First-principles data

According to r2SCAN-D4/SMD//B3LYP-D4, the scission of the Si–Si bond in the Si native oxide model cluster SiH(OSiH3)2-SiH3 by aqueous NH2O⁻ (extra explicit waters: 3, etchant: 1 M, mechanism: associative) (remark: this method missed its lab check; the change with temperature is unreliable) has a log10 of the Eyring rate per bond in s⁻¹ (80 °C, 1 mol/L of etchant) of 7.3.